* cyclo-CCH$_{2}$CH$_{2}$CHCHCH$_{2}$CH$_{2}$CH adsorption structure on Ir(211): rev-vdW-DF2 shortest bond from adsorbate C to surface Ir 2.00 Å, shortest bond from adsorbate H to surface Ir 1.82 Å, longest C-C bond length within the adsorbate 1.55 Å, C-H bond length within the adsorbate 1.21 Å